First-principles data

According to PBEsol, wurtzite GaN with Zn on 25% of the cation sites and Ge on 25% of the cation sites (stress-free, one quasi-random Ga24Zn12Ge12N48 cell, uniform polarization reversal through the layered hexagonal structure) (remark: the same calculation in r2SCAN+rVV10 missed its lab check; real films switch at far lower fields) has an E$_c$,int from the path's maximum slope, forward direction of 38.2 MV/cm and an intrinsic coercive field from the maximum slope of the switching path, backward of 36.9 MV/cm.

According to r2SCAN+rVV10, AsH$_3$ adsorbed on the clean GaN(10$\bar{1}$0) surface (coverage 1.01 per nm², intact) has a length of the shortest adsorbate-to-surface As-Ga bond of 2.60 Å and a largest change in d(As–H) from the free to the adsorbed molecule of -0.020 Å.

According to RPBE//rev-vdW-DF2, the atomic-C-covered Al-terminated D023-ZrAl$_3$(110) surface (1.47 nm² cell) (remark: not checked against measurements; the surface itself rearranges; at best metastable in rev-vdW-DF2; lies above a mixture of thinner and denser layers in rev-vdW-DF2; may be far too high, as forms that rebuild the surface were set aside) has an E$_f$ per adsorbate at 8.2 nm⁻² (average, referenced to CH$_4$(g) and H$_2$(g)) of 2.30 eV.

According to HSE06//r2SCAN+rVV10, the removal of one surface atom as SrCl2(g) on SrO-terminated tetragonal SrTiO$_3$(001), initially clean, with 14.9 HCl nm⁻² adsorbed (1.21 nm² cell) (remark: not checked against measurements; a lower structure may exist; a rebuilt layer, which a real surface needn't reach; an upper bound) has a removal energy of the most easily removed site found, with surface species providing any ligands of 2.93 eV.

At the r2SCAN on HSE06 geometries level, substitutional S in cubic diamond (carbon) (charge +1, spin 1/2, about C3v symmetry, nucleus: S with 4 C at 1.69 to 1.82 Å, part of the defect and with the most spin) shows a C$_Q$(³³S) of 17.7 MHz and a site spin magnetisation (Voronoi-cell integration) of 0.363 electrons.

According to r2SCAN ΔSCF on HSE06 geometries, a Si atom (bonded to 4 O at 1.57 to 1.70 Å; 3.5 Å from the defect's centre; 0.9 Å into the amorphous Hf0.5Zr0.5O2 from the SiO2/Hf0.5Zr0.5O2 interface nearest the channel's lower face) at an O vacancy (charge +2; 2.3 Å into the amorphous SiO2 from the SiO2/Hf0.5Zr0.5O2 interface nearest the channel's lower face) in a stack of Hf0.5Zr0.5O2/SiO2 on Si(001) (remark: atoms' shifts narrowly missed their lab check; one small model of the interface; includes a wider rearrangement of the stack; atoms move off their sites; a final state kept from drawing electrons into an empty level; the frozen core made Si's shifts 12% too large in test molecules) has a Si 2p core-level shift relative to the same atom in the defect-free structure of -0.27 eV.

At the r2SCAN+rVV10//rev-vdW-DF2 level, the reaction Ru(acac)2(CO)2* → Ru(CH3C(O)CC(CH3)O)(acac)(CO)2* + H* on Al-terminated RuAl(100) (acac: acetylacetonate) (remark: the same calculation in rev-vdW-DF2 missed its lab check; the barrier may be far too high, as the path may not begin at the reactant's lowest pose) shows a reaction barrier measured from the adsorbed reactant of 1.38 eV.

According to PBEsol on HSE06 geometries, Mg replacing Zr paired with Ge replacing Zr in baddeleyite (zirconium(IV) oxide) (charge -1, spin 1/2, about C1 symmetry, nucleus: Mg with 6 O at 2.07 to 2.32 Å, part of the defect, 2.91 Å from the atom with the most spin) (remark: this charge is never the stable one) has an e²qQ/h for ²⁵Mg of 7.76 MHz and a site spin magnetisation (Voronoi-cell integration) of 0.003 electrons.

At the r2SCAN+rVV10 level, a single Ta adatom on 3% biaxially tensile-strained Co(0001) (remark: not checked against measurements) shows a lowest hopping diffusion barrier of 0.299 eV.

At the HSE06 on r2SCAN geometries level, an In atom (bonded to 6 O; 3.61 Å from the defect) at interstitial H (charge -1; as H on metal; nearest metals In at 1.8 Å, In at 1.9 Å, Ga at 2.8 Å, In at 3.1 Å and In at 3.4 Å) in amorphous oxide of In and Ga in the atomic ratio 3:1 (remark: such values missed their lab check, which had only other elements; a learned potential made the glass; usually not the lowest form at this charge) shows a ¹¹⁵In quadrupolar coupling constant C_Q of -400 MHz.

According to ωB97M-V//ωB97X-D3(BJ), the gas-phase dissociative ionization e⁻ + Cu(acac)(NMe3) → Cu(NMe3) + acac⁺ (rearranged) + 2 e⁻ (acac: acetylacetonato) (remark: not checked against measurements) has a minimum energy thermochemically required for the reaction at 0 K of 12.38 eV.

At the r2SCAN+rVV10 level, a bilayer of GaSe-type GaInS2 (S-In-Ga-S from the bottom) on SnSe2 with its upper layer shifted 1/6 of the cell's long diagonal from AbC CbbC stacking (sites lettered from the bottom, anions in capitals, strained to a common lattice, AbC AccA is at 1/3) (remark: not checked against measurements) shows an energy relative to AbC AccA stacking of 44.42 meV per unit cell, a vertical distance between the nearest atomic planes of adjacent layers of 3.506 Å and a potential step ΔV (upper minus lower vacuum) of 335.8 mV.

At the r2SCAN level, P on Ge's site next to interstitial O in zinc-blende SiGe (F-43m) (an ordered alloy, charge -1, C2v symmetry, atom: the defect's O, with 2 Si as neighbours) shows a highest local vibrational mode (LVM) frequency with only this atom allowed to move of 652 cm⁻¹, a single-atom vibrational frequency along the axis of intermediate stiffness with all other atoms frozen of 454 cm⁻¹ and an Einstein-oscillator wavenumber ν̃_E for one atom vibrating along its axis of smallest force constant in an otherwise rigid lattice of 224 cm⁻¹.

According to RPBE//r2SCAN+rVV10, the reaction SiH2Cl2(g) → SiHCl2* + H* (dissociative adsorption; SiHCl2 goes to the Sn atom and H to the Ge atom) at the two atoms of one dimer (bare Ge and bare Sn) on Ge(001)-(2×1):H surface, apart from the reacting sites (2.56 nm² cell) (remark: not checked against measurements) has an E$_{ads}$ of the unreacted molecule (negative = bound) of 0.22 eV and an E(product, best site found) − E(separated reactants) of -0.40 eV.

According to rev-vdW-DF2, CH$_3$NC(CH$_2$)N* on Al/Cu-terminated η2-CuAl(001), Miller indices in the b < c < a setting (remark: this method missed its lab check) has a ΔE$_f$ (vs. CH$_4$(g), NH$_3$(g), H$_2$(g)) of 2.05 eV.

At the r2SCAN+rVV10 level, an O atom (bonded to C and Ta; accepting an H bond from O; one of 5 alike) of intact adsorbed Ta(OMe)5 on hydroxylated α-cristobalite SiO$_2$(101) (single silanols, 4.9 OH/nm²) (coverage 0.61 per nm²) shows a d(O–C) of 1.42 Å, a d(O–Ta) of 1.97 Å, an acceptor···H separation in the H bond accepted from O–H of 1.57 Å and a height h above the top non-H atom of the adsorbate-free slab of 1.6 Å.

At the B3LYP-D4/C-PCM with no outer waters level, Bi(C$_2$O$_4$)$_2$(H$_2$O)$_3$⁻ (aq) (distorted pentagonal bipyramidal, singlet, ligand bound by 4 carboxyl O; ligand, in any protonation state: oxalate) shows a shortest distance from Bi to a coordinated carboxyl O atom of 2.280 Å, a Bi–O(ligand carboxyl) bond length (max.) of 2.399 Å, a r$_{min}$(Bi–O$_{water}$) of 2.662 Å and a max. bismuth–water bond length r(Bi–O$_w$) of 2.682 Å.

At the HSE06 level, a vacancy on the Ca sublattice paired with Ga replacing Ca in cubic calcium difluoride (in the lowest form on its migration path) (remark: a rival form or path lies close; not checked against measurements) shows a relaxation volume (charge state -1, electron reservoir at the VBM) of 11.1 Å^3 and a defect relaxation volume in charge state -1 at E$_F$ = E$_{CBM}$ of -1.1 Å^3.

According to r2SCAN, an O atom (bonded to 2 Ga and 2 Zn at 1.89 to 2.16 Å) in amorphous oxide of Ga and Zn in the atomic ratio 1:1 (defect-free, quenched sample 5) (remark: such values missed their lab check; a learned potential made the glass) has a ¹⁷O quadrupolar coupling constant C_Q of -3.59 MHz and an asymmetry η$_Q$ of the quadrupole coupling tensor of 0.45.

At the r2SCAN with a full core hole level, an O atom (neighbours Ga at 1.83 Å (which has 4 O), In at 2.09 Å (5 O), In at 2.19 Å (5 O)) in low-density a-InGaZnO$_4$ model with ρ = 5.53 g·cm⁻³ (defect-free, quenched sample 5, 1 eV broadening, energy scale calibrated to ZnO's measured peak) (remark: not checked against measurements; a learned potential made the glass) shows a peak absorption cross section at the oxygen K edge (1st peak out of 3) of 0.85 Mb, an oxygen K-edge photoabsorption cross section at peak 2 of 3 of 1.03 Mb and a σ$_{abs}$ at the 3rd of 3 O K-edge peaks of 0.36 Mb.

According to ωB97M-V/SMD//B3LYP-D4, the oxidation of the Al–As bond in the AlAs cluster model AlCl2(H2O)-AsH2 by Br2 in aqueous solution (3 further explicit waters, etchant at 1 mol/L, multistep oxidation) (remark: this method missed its lab check; includes the metal's uptake of water; the metal may hold too few waters) has an electronic energy of the pre-reaction complex with respect to the separated reactants of -62.2 kJ mol⁻¹, an electronic energy of the intermediate relative to the separated reactants (with the bond whole and no new group other than water on the metal after the oxidant has split) of -331.5 kJ/mol, a ΔE(TS2, Al–As cleavage) relative to separated reactants of -325.5 kJ mol⁻¹ and an electronic energy change from the isolated reactants to the product complex of -373.7 kJ mol⁻¹.

According to PBEsol ΔSCF on r2SCAN+rVV10 geometries, a Ga atom (in C2H6Ga; bonded to 2 C, and to 2 O of the surface) of the adsorbed product of the step O-H* + GaMe3 → O-GaMe2* + CH4 on hydroxylated SnO$_2$(110) surface of rutile carrying 4.7 terminal plus 4.7 bridging OH per nm² (coverage 0.78 per nm²) (remark: not checked against measurements; the product may have lower forms) has a Ga 2p3/2 core-level shift (CLS) from gallium coordinated to 3 C in an isolated GaMe3 molecule of -1.00 eV.

According to LAK on r2SCAN+rVV10 geometries, 2H-WSe$_2$ (P63/mmc) with a substitutional Sb_Se density of 6.7×10²⁰ cm⁻³ (2.08% of the Se sublattice) (bulk layered crystal, periodic array of neutral dopants, at the undoped r2SCAN+rVV10 lattice, no spin-orbit coupling) (remark: not checked against measurements) has a conduction valley energy at k = K + 0.25(H − K) relative to the CBM in the undoped host of 0.262 eV, a doping-induced change in the separation from the CB minimum of the conduction valley at 0.25 of the way from K to H of 0.020 eV, a K valley depth below the valence band maximum (undoped host) of 0.222 eV and a change on doping in the depth of the valence valley at K below the valence band edge of -0.084 eV.

At the optB88-vdW//rev-vdW-DF2 level, bond scission in adsorbed CH$_3$N(CH$_3$)CH$_2$C(CH$_3$)O yielding CH$_3$N(CH$_3$)CH$_2$C(CH$_2$)O* + H* on the Ni/Si termination of NiSi(010) (Miller indices for b < a < c) (remark: not checked against measurements) shows a ΔE$_{rxn}$ (species adsorbed separately) of 0.52 eV.